Calculated properties

At the r2SCAN + Boltzmann transport with a constant mean free path level, L21 GaTiNi<sub>2</sub> (after r2SCAN structural relaxation) (remark: this method missed its lab check; the lattice has imaginary phonons at 295 K in one or more functionals; the mean Hall coefficient's sign depends on the scattering that is assumed; the bands' parts of the mean Hall coefficient nearly cancel, so unequal scattering could change even its sign) shows an ordinary R<sub>H</sub> (295 K, B → 0) of -0.129 ×10⁻¹⁰ m³/C.

According to PBEsol, Co<sub>2</sub>CaSi<sub>2</sub> [I4/mmm, No. 139] (after r2SCAN structural relaxation) has a Sharvin conductance per unit area through the (001) plane of 0.560 ×10¹⁵ S/m², a Sharvin conductance per unit area through the (100) plane of 0.463 ×10¹⁵ S/m², a Sharvin conductance per unit area through the (110) plane of 0.461 ×10¹⁵ S/m², a Sharvin conductance per unit area through the (101) plane of 0.485 ×10¹⁵ S/m² and a Sharvin conductance per unit area through the (111) plane of 0.467 ×10¹⁵ S/m².

According to rev-vdW-DF2//r2SCAN+rVV10, the etch reaction ZrF4(s) + 2 HNMe2(g) → ZrF2(NMe2)2(g) + 2 HF(g) of crystalline ZrF<sub>4</sub> [C2/c] (remark: only r2SCAN+rVV10 has a lab check's verdict) has an energy of the overall reaction per atom removed of 4.11 eV.

According to PBE0-D3(BJ)/SMD//B3LYP-D4 with 12 explicit outer waters, the aqueous equilibrium [MoO2F2(H2O)2] ⇌ [MoO2F2(OH)(H2O)]⁻ + H⁺ (remark: the same calculation in ωB97M-V/SMD missed its lab check; the method's mean absolute error on like measurements is 2.2 log units) has an acid dissociation constant (pKa) at 25 °C of 3.4.